DFT results

Compound  Space group  Case  Functional  Result
Cu$_{4}$TiAgPt$_{4}$  Pmmm  -  r2SCAN  longest distance from Pt to its first shell of neighbours 2.849 Å
CoPt3  C2/m  +2.4% biaxial strain in the (001) plane  r2SCAN  longest distance from Pt to its first shell of neighbours 2.850 Å; strain normal to the (001) plane -2.334 %